DFT results

Task: estimate the HSE06 result for MgLuNi2P2 (P-3m1) (on the lattice of MgLaNi2P2).
Answer: calculated band gap 0.00 eV